Simulation summary

r²SCAN predicts that AlAs in F-43m (in biaxial tension in (110), equal strains in the plane, free along its normal) has a stiffness of the softest long-wavelength acoustic wave (at 14% biaxial strain) of 12.6 GPa. r²SCAN gives ruthenium monosilicide (RuSi) in Pm-3m (under a constant hydrostatic pressure of 4 GPa, in tension along [100], other stresses relaxed, stress and strain counted from the hydrostatic state) (remark: past the first instability in r2SCAN) a stiffness of the softest long-wavelength acoustic wave (at 8.8% tensile strain) of 41.1 GPa and a stiffness of the softest long-wavelength acoustic wave (at 10% tensile strain) of 24.1 GPa.